Calculated properties

amorphous InZnO_x (In/Zn = 1/3), O atom (bonded to 1 In and 3 Zn; to 1 In and 4 Zn without the defect; 3.29 Å from the defect) at an O vacancy holding two H (charge 0; as two H on metals; the missing O was bonded to 1 In and 3 Zn; nearest metals Zn at 1.9 Å, Zn at 2.1 Å, Zn at 2.2 Å, In at 2.3 Å and Zn at 3.0 Å) | r2SCAN (remark: not checked against measurements; a learned potential made the glass; with the core hole its sign may differ) | initial-state chemical shift of the O 1s binding energy from its mean in the defect-free film -0.48 eV | initial-state O 1s core-level binding energy shift relative to the same atom in the defect-free structure 0.01 eV
the gas-phase dissociation RuS⁻ → Ru⁻ + S | ωB97M-V//ωB97X-D3(BJ) (remark: not checked against measurements; an atom's spin-orbit lowering may be too small) | energy of dissociation at 0 K 4.63 eV
fluorinated α-Al2O3(0001), θ(F) = 15.3 nm⁻², reaction Al(C2H5)2* + F* → Al vacancy + AlF(C2H5)2(g) at a top Al atom (originally bonded to 3 O and 3 F), 1.37 nm² cell | rev-vdW-DF2//r2SCAN+rVV10 (remark: not checked against measurements) | desorption energy (E_des) of the etch product 1.28 eV
HfN [Fm-3m], Ti on Hf's site, rich limits set by the pure elements or spontaneous vacancies, ignoring other compounds | PBEsol on r2SCAN geometries (remark: not checked against measurements) | Ti impurity formation energy in the Hf-rich limit, referenced to bulk Ti -0.28 eV | Ti impurity formation energy in the N-rich limit, referenced to bulk Ti -2.17 eV
fifth intermediate in the aqueous cleavage of the Si-N bond of Si(NH2)2F-NHSiH3 (a cluster model of silicon nitride) by acetic acid, 3 further explicit waters, etchant at 1 mol/L, associative path; at this point: adduct | ωB97M-V/SMD//B3LYP-D4 | WBI(Si–N_leaving) 0.50 | intrinsic atomic orbital partial charge on the central silicon atom 1.80 e | IAO charge on the leaving N -0.96 e
clean Ge(001)-(2×1) apart from the reaction site, reaction H* + H* → H2(g) (recombinative desorption) at the two atoms of one dimer (Ge-H and Ge-H), 2.56 nm² cell | rev-vdW-DF2//r2SCAN+rVV10 (remark: r2SCAN+rVV10 missed its lab check on barriers; a higher saddle may lie on the way; other bonds change too; the surface rearranged as it relaxed) | activation energy Ea 1.70 eV | energy barrier of the reverse surface reaction, from adsorbed products 0.94 eV
SrHfO3 with the perovskite structure, (111) film at +2% biaxial strain, space group P21/c, pseudocubic axes a ≤ b ≤ c | LDA (remark: the same calculation in r2SCAN+rVV10 missed its lab check; r2SCAN+rVV10 missed a lab check of how strain shifts anatase's soft mode) | soft-mode frequency (E ∥ a) 181 cm⁻¹ | soft-mode wavenumber along b 181 cm⁻¹ | soft-mode frequency along the c axis 118 cm⁻¹ | a-axis soft-mode contribution normalized to the a-axis ionic dielectric constant 0.14 | proportion of the ionic dielectric response along b arising from the soft phonon 0.14 | soft-mode fraction of the ionic dielectric constant along c 0.24
pair of neutral Si and Rb atoms in vacuum, lowest electronic state found, positive if the Rb end is positive | scalar-relativistic r2SCAN | net electric dipole at a pair distance of 1.1 Å 4.57 D | net electric dipole at a pair distance of 1.2 Å 4.77 D | net electric dipole at a pair distance of 1.3 Å 5.09 D | net electric dipole at a pair distance of 1.4 Å 5.45 D | net electric dipole at a pair distance of 1.5 Å 5.79 D | net electric dipole at a pair distance of 1.6 Å 6.09 D
the gas-phase reaction HfI(OMe)3 → HfI(OMe)2 + OMe | r2SCAN-D4//PBE0-D3(BJ) (remark: not checked against measurements) | reaction enthalpy for bond cleavage at 298 K 472.1 kJ/mol
the gas-phase ion-pair formation e⁻ + PH(OH) → PH⁺ + OH⁻ + e⁻ | PBE0-D3(BJ)//ωB97X-D3(BJ) (remark: not checked against measurements) | thermochemical threshold Eth(0 K) 12.41 eV
SbF⁺ formation from gaseous SbHF⁺ by neutral loss of H | ωB97M-V//ωB97X-D3(BJ) (remark: not checked against measurements) | energy of dissociation at 0 K 2.46 eV
amorphous form of InGaZnO4, In atom (bonded to 5 O; to 6 O without the defect; 2.46 Å from the defect) at an O vacancy holding one H (charge -1; as H on metal; the missing O was bonded to 2 In and 2 Zn; nearest metals In at 2.0 Å, Zn at 2.0 Å, In at 2.5 Å, Zn at 2.8 Å and Ga at 3.6 Å) | LAK on r2SCAN geometries (remark: such values missed their lab check, which had only other elements; a learned potential made the glass; it may ionize in a larger cell; metals trap two of the electrons, and in HSE06 such forms are almost never as stable as charge +1; the sign means little, as η is near 1) | QCC C_Q for In-115 242 MHz